Computed values

Compound	Symmetry	System	Theory	Remark	Result
niobium tin telluride NbSnTe4	-	nanosheet	PBEsol	-	average nearest-neighbor distance 2.805 Å; vertical height h between the lowest and highest atoms 3.498 Å; cell length a 3.665 Å; cell parameter along the b axis 7.307 Å; mean bond length between the Te site and its 3 nearest neighbours 2.872 Å
PbCdSeTe	R3m	+0.8% uniaxial strain along [0001]	PBEsol	-	calculated bandgap energy 0.0 eV
lithium niobium osmium oxide Li2NbOsO6	No. 146	-	WC	-	electronic density of states near the Fermi level (within about 0.2 eV) 0.426 states/eV per atom; near-E_F spin polarization 44.13 %; maximum site-projected spin moment 1.095 Bohr magnetons
Th-Ga compound ThGa	No. 62	-	PBEsol	-	electronic density of states near the Fermi level (within about 0.4 eV) 0.873 states/eV per atom
manganese thallium oxide MnTl2O4	No. 227	-	PBE+U	-	volume per atom 15 Å3/atom
InGaZnO4	R3m	-4.5% uniaxial strain along [0001], other dimensions held	r²SCAN	-	E_strained − E_unstrained 21.56 meV atom⁻¹; uniaxial normal stress (compression negative) -13.60 GPa
In3NPAs	No. 8	uniaxial [001] strain of +1.6%, laterally clamped	PET-OMAD-S (machine-learned potential)	-	E_strained − E_unstrained 1.727 meV atom⁻¹; uniaxial normal stress (compression negative) 1.532 GPa
lithium cobalt fluoride LiCoF4	No. 14	[100] axis strained uniaxially by +1%	MACE-MPA-0 (machine-learned potential)	not the ground state	E_strained − E_unstrained 0.186 meV atom⁻¹; uniaxial normal stress (compression negative) 0.498 GPa
strontium calcium manganese oxide Sr2CaMn4O8	No. 65	-	PBE+U	-	heat of formation -2.4 eV per atom
fcc W	-	-	PBEsol	doubtful: the cell is unstable against strain in DFT	elastic stiffness c11 80.09 GPa; elastic stiffness c12 415.8 GPa; elastic stiffness c44 -133.5 GPa
Ta-Pt-Ni compound Ta4Pt3Ni9	No. 187	-	PBE	-	volume per atom 13 Å3/atom
magnesium copper oxide Mg2Cu3O5	No. 119	pressure: 12 GPa	PBEsol	-	electronic density of states near the Fermi level (within about 0.2 eV) 0.683 states/eV per atom